First-principles data

FeO6SbSr2 (P2_1/m, No. 11) / r2SCAN+U / formation energy -2.4 eV/atom
KPb2S3Tl (C2, No. 5) / r2SCAN+rVV10 / density 6.05 g/cm³ / cohesive energy 3.40 eV/atom